Simulation summary

Crystal  Symmetry  System  Method  d(P–N) for the 4 closest N atoms [Å]  k_stretch(P–N) for the 4 nearest N atoms [eV/Å²]
wurtzite GaN  P63mc  P on Ga's site, charge +2  DFT-r2SCAN  1.69  12.4